Computed values

Ti3TaNb [C2/m]
functional: SevenNet-l3i5 (machine-learned potential)
shear modulus (Hill average): 10.90 GPa
Young's modulus (Hill average): 31.81 GPa
Poisson's ratio (Hill average): 0.459
longitudinal speed of sound in a polycrystal: 4.274 km/s
transverse speed of sound in a polycrystal: 1.175 km/s
elastic Debye temperature: 153.6 K

Ir5RhCo8 [C2]
functional: MACE-MPA-0 (machine-learned potential)
shear modulus (Hill average): 130.1 GPa
Young's modulus (Hill average): 334.6 GPa
highest zone-centre vibration of the computed cell: 222.4 cm⁻¹
energy of mixing from Ir3Co4 and Rh3Co4 in the Imm2 structure: -1.195 meV/atom
Poisson's ratio (Hill average): 0.286
longitudinal speed of sound in a polycrystal: 5.499 km/s

BeAg2SnSe4 [#121]
functional: PET-OMAD-S (machine-learned potential)
shear modulus (Hill average): 17.45 GPa
Young's modulus (Hill average): 47.52 GPa
elastic constant C11: 66.27 GPa
elastic constant C12: 49.57 GPa
elastic constant C13: 51.06 GPa
elastic constant C33: 83.35 GPa

spinel Sn3N4
functional: GGA-PBEsol
shear modulus (Hill average): 98.34 GPa
Young's modulus (Hill average): 248.8 GPa
elastic constant C11: 263.4 GPa
elastic constant C12: 133.0 GPa
elastic constant C44: 129.5 GPa
Poisson's ratio (Hill average): 0.265
measured: shear modulus = 64 GPa (γ, spinel, nanoindentation)

ZrSn3S7Se [#6]
functional: MACE-MPA-0+D3(BJ) (machine-learned potential)
shear modulus (Hill average): 23.66 GPa
Young's modulus (Hill average): 59.02 GPa
Poisson's ratio (Hill average): 0.247

Pb3SSe2 [#12]
functional: MACE-MPA-0 (machine-learned potential)
shear modulus (Hill average): 22.41 GPa
Young's modulus (Hill average): 57.70 GPa
Poisson's ratio (Hill average): 0.287
longitudinal speed of sound in a polycrystal: 3.126 km/s
transverse speed of sound in a polycrystal: 1.708 km/s
elastic Debye temperature: 184.1 K

SnGe2Si5 [#111]
functional: GGA-PBEsol
shear modulus (Hill average): 50.78 GPa
Young's modulus (Hill average): 125.1 GPa
elastic constant C11: 128.3 GPa
elastic constant C12: 52.22 GPa
elastic constant C13: 52.57 GPa
elastic constant C33: 128.8 GPa

Bi2Te2Se [#8]
functional: rVV10
shear modulus (Hill average): 15.14 GPa
Young's modulus (Hill average): 39.18 GPa
energy of mixing from Bi2Te3 and Bi2Se3 in the R3m structure: 10.81 meV/atom
Poisson's ratio (Hill average): 0.294

RbKMgSnTe4 [#23]
functional: SevenNet-l3i5 (machine-learned potential)
shear modulus (Hill average): 6.16 GPa
Young's modulus (Hill average): 16.45 GPa
highest zone-centre vibration of the computed cell: 212.2 cm⁻¹
energy of mixing from K2MgSnTe4 and Rb2MgSnTe4 in the I-42m structure: 1.964 meV/atom
Poisson's ratio (Hill average): 0.336
longitudinal speed of sound in a polycrystal: 2.380 km/s

TiRuPtSn [#44]
functional: GGA-PBEsol
shear modulus (Hill average): 77.47 GPa
Young's modulus (Hill average): 207.2 GPa
Poisson's ratio (Hill average): 0.338
longitudinal speed of sound in a polycrystal: 5.068 km/s
transverse speed of sound in a polycrystal: 2.510 km/s
elastic Debye temperature: 335.5 K

Ga2Te5 [#36]
functional: SevenNet-l3i5+D3(BJ) (machine-learned potential)
shear modulus (Hill average): 10.61 GPa
Young's modulus (Hill average): 27.70 GPa
Poisson's ratio (Hill average): 0.305

Cs2KIrF6 [#225]
functional: GGA-PBEsol
shear modulus (Hill average): 15.98 GPa
Young's modulus (Hill average): 42.15 GPa
elastic constant C11: 81.58 GPa
elastic constant C12: 17.37 GPa
elastic constant C44: 9.61 GPa

CoCuSn6 [#148]
functional: PET-OMat-S (machine-learned potential)
shear modulus (Hill average): 13.62 GPa
Young's modulus (Hill average): 37.87 GPa
elastic constant C11: 83.12 GPa
elastic constant C12: 58.39 GPa
elastic constant C13: 50.44 GPa
elastic constant C33: 56.07 GPa

In5GaN4Sb2 [Cm]
functional: PET-OMat-S (machine-learned potential)
shear modulus (Hill average): 27.61 GPa
Young's modulus (Hill average): 73.98 GPa
Poisson's ratio (Hill average): 0.340

Nb3V2N5 [#8]
functional: MACE-MPA-0 (machine-learned potential)
shear modulus (Hill average): 131.8 GPa
Young's modulus (Hill average): 348.9 GPa
Poisson's ratio (Hill average): 0.324
longitudinal speed of sound in a polycrystal: 8.303 km/s
transverse speed of sound in a polycrystal: 4.236 km/s
elastic Debye temperature: 651.8 K

TaRh2Ga [#123]
functional: PET-OMat-S (machine-learned potential)
shear modulus (Hill average): 89.46 GPa
Young's modulus (Hill average): 234.8 GPa
elastic constant C11: 342.3 GPa
elastic constant C12: 129.6 GPa
elastic constant C13: 158.0 GPa
elastic constant C33: 303.8 GPa

chalcopyrite ZnSiP2
functional: PET-OMAD-S (machine-learned potential)
shear modulus (Hill average): 52.83 GPa
Young's modulus (Hill average): 132.5 GPa
elastic constant C11: 138.6 GPa
elastic constant C12: 64.80 GPa
elastic constant C13: 66.42 GPa
elastic constant C33: 134.6 GPa

Ni7PtAl4 [#6]
functional: PET-OMat-S (machine-learned potential)
shear modulus (Hill average): 64.37 GPa
Young's modulus (Hill average): 172.1 GPa
highest zone-centre vibration of the computed cell: 364.8 cm⁻¹
energy of mixing from Ni2Al and Pt2Al in the Pnma structure: -2.307 meV/atom
Poisson's ratio (Hill average): 0.337
longitudinal speed of sound in a polycrystal: 5.636 km/s

La5RuSn2 [#55]
functional: PET-OMat-S (machine-learned potential)
shear modulus (Hill average): 20.75 GPa
Young's modulus (Hill average): 53.95 GPa
Poisson's ratio (Hill average): 0.300
longitudinal speed of sound in a polycrystal: 3.301 km/s
transverse speed of sound in a polycrystal: 1.764 km/s
elastic Debye temperature: 184.5 K

In2GaAl2As5 [C2]
functional: SevenNet-0 (machine-learned potential)
shear modulus (Hill average): 23.55 GPa
Young's modulus (Hill average): 61.60 GPa
Poisson's ratio (Hill average): 0.308
Vickers hardness (empirical estimate): 3.556 GPa
longitudinal speed of sound in a polycrystal: 4.260 km/s
transverse speed of sound in a polycrystal: 2.245 km/s

Cd4Sn3GeAs8 [#119]
functional: PET-OMAD-S (machine-learned potential)
shear modulus (Hill average): 22.34 GPa
Young's modulus (Hill average): 59.00 GPa
highest zone-centre vibration of the computed cell: 236.4 cm⁻¹
energy of mixing from CdGeAs2 and CdSnAs2 in the P-4m2 structure: 3.785 meV/atom
Poisson's ratio (Hill average): 0.321
longitudinal speed of sound in a polycrystal: 3.879 km/s

Ni4Fe4CoPd5 [#6]
functional: SevenNet-l3i5 (machine-learned potential)
shear modulus (Hill average): 55.45 GPa
Young's modulus (Hill average): 147.7 GPa
highest zone-centre vibration of the computed cell: 343.5 cm⁻¹
energy of mixing from Ni2Fe2Co3 and Ni2Fe2Pd3 in the R3m structure: 1.012 meV/atom
Poisson's ratio (Hill average): 0.331
longitudinal speed of sound in a polycrystal: 4.760 km/s

Pd5PtPb14 [#107]
functional: PET-OMAD-S (machine-learned potential)
shear modulus (Hill average): 12.40 GPa
Young's modulus (Hill average): 34.98 GPa
highest zone-centre vibration of the computed cell: 126.2 cm⁻¹
Poisson's ratio (Hill average): 0.411
longitudinal speed of sound in a polycrystal: 2.592 km/s
transverse speed of sound in a polycrystal: 1.007 km/s

BaLa2Zn3 [#123]
functional: PET-OMAD-S (machine-learned potential)
remark: doubtful: it relaxed to a cell whose proportions differ from the given one's by over 8%
shear modulus (Hill average): 14.94 GPa
Young's modulus (Hill average): 39.83 GPa
elastic constant C11: 50.43 GPa
elastic constant C12: 40.91 GPa
elastic constant C13: 31.98 GPa
elastic constant C33: 49.39 GPa